With r2SCAN meta-GGA, we obtain for the (0001) surface plane of Ni7B3 (P63mc, no. 186) (spin-paired calculation) a surface energy per unit area of 2.48 J/m2.
With r2SCAN+rVV10, we obtain for Cu2MgSiS4 (I-42m) an incompressibility of 84 GPa.
Calculations on Lu24Cu7FeO48 (P-1) with r2SCAN+U yield a ρ of 9.29 g/cm³ and a formation energy with respect to competing phases of 41 meV/atom.
With r2SCAN meta-GGA, we obtain for the (0001) surface of Rh2AlSi2 (P-3m1) a work function φ of 4.94 eV.